Simulation summary

## monoclinic ZrO2 (space group P21/c), Ca on Zr's site
r2SCAN with HSE06 band edges results
remark: a further charge may be stable
highest stable defect charge state: 0.00 e
lowest value of q among the stable charge states: -2 e

## B20 ruthenium monosilicide, H interstitial (H$_{\mathrm{i}}$)
DD-RSH-CAM results
remark: this method missed its lab check
highest stable defect charge state: 1 e
lowest value of q among the stable charge states: 0.00 e